Simulation summary

| compound | symmetry | case | method | calculated ε(lowest unoccupied) − ε(highest occupied) [eV] |
|---|---|---|---|---|
| monoclinic NbVO5 | Cc | neutral vacancy on the Nb sublattice (v_{Nb}), 28-atom supercell | PBE+U | 0.000 |